DFT results

With HSE06, we obtain for BaNiP₂Ru [I4̄m2] a maximum absolute local magnetic moment on Ni (atomic-sphere integration) of 0.47 μB and a maximum absolute local magnetic moment on Ru (atomic-sphere integration) of 0.18 μB.